First-principles data

compound  symmetry  system  functional  near-Fermi-level density of states (DOS, window half-width ≈ 0.4 eV) [states/eV per atom]
Pt1 Rh1 Sc1 Y1  P4mm, no. 99  neutral platinum on the rhodium site (PtRh), 32-atom simulation cell  r2SCAN+SOC  0.533